r²SCAN run on monoclinic ZrO2 [P21/c], C on O's site next to N on O's site, charge +3, at a 3-fold site of O, C1 symmetry, atom: the defect's C, with 1 N and 2 Zr as neighbours finished: largest principal self-force constant with all other atoms frozen = 105.9 eV/Å², middle eigenvalue of the on-site force-constant matrix with all other atoms held fixed = 8.27 eV/Å², smallest eigenvalue of the on-site force-constant matrix with all other atoms held fixed = 4.14 eV/Å²
r²SCAN run on cubic scandium(III) oxide, vacancy–aluminum defect pair (V_{O}–Al_{Sc}), charge +1, C1 symmetry, atom: the defect's Al, with 5 O as neighbours finished: largest principal self-force constant with all other atoms frozen = 18.3 eV/Å², middle eigenvalue of the on-site force-constant matrix with all other atoms held fixed = 16.1 eV/Å², smallest eigenvalue of the on-site force-constant matrix with all other atoms held fixed = 12.3 eV/Å²
r²SCAN run on hafnium dioxide (HfO2) [Pca21, no. 29], yttrium–nitrogen defect pair (Y_{Hf}–N_{O}), charge +1, at a 3-fold site of O, C1 symmetry, atom: the defect's N, with 1 O, 2 Hf and 1 Y as neighbours finished: largest principal self-force constant with all other atoms frozen = 34.5 eV/Å², middle eigenvalue of the on-site force-constant matrix with all other atoms held fixed = 17.5 eV/Å², smallest eigenvalue of the on-site force-constant matrix with all other atoms held fixed = 6.30 eV/Å²
r²SCAN run on MgO [Fm-3m], interstitial O, charge +1, C2h symmetry, atom: the defect's O, with 1 O and 3 Mg as neighbours finished: largest principal self-force constant with all other atoms frozen = 38.5 eV/Å², middle eigenvalue of the on-site force-constant matrix with all other atoms held fixed = 13.1 eV/Å², smallest eigenvalue of the on-site force-constant matrix with all other atoms held fixed = 8.67 eV/Å²
r²SCAN run on 4H-silicon carbide [P63mc, no. 186], sulfur replacing silicon, 4H polytype, charge +2, C3v symmetry, atom: the defect's S, with 4 C as neighbours finished: largest principal self-force constant with all other atoms frozen = 27.8 eV/Å², middle eigenvalue of the on-site force-constant matrix with all other atoms held fixed = 27.5 eV/Å², smallest eigenvalue of the on-site force-constant matrix with all other atoms held fixed = 27.4 eV/Å²
r²SCAN run on diamond-cubic Ge [Fd-3m], Ga on Ge's site next to Si on Ge's site, at the measured lattice, charge -1, C3v symmetry, atom: the defect's Si, with 1 Ga and 3 Ge as neighbours finished: largest principal self-force constant with all other atoms frozen = 12.9 eV/Å², middle eigenvalue of the on-site force-constant matrix with all other atoms held fixed = 12.2 eV/Å², smallest eigenvalue of the on-site force-constant matrix with all other atoms held fixed = 12.2 eV/Å²
r²SCAN run on hexagonal gallium(III) nitride, nitrogen–phosphorus defect pair (N_{i}–P_{N}), charge -1, C1 symmetry, atom: the defect's P, with 1 N and 3 Ga as neighbours finished: largest principal self-force constant with all other atoms frozen = 35.3 eV/Å², middle eigenvalue of the on-site force-constant matrix with all other atoms held fixed = 29.4 eV/Å², smallest eigenvalue of the on-site force-constant matrix with all other atoms held fixed = 8.33 eV/Å²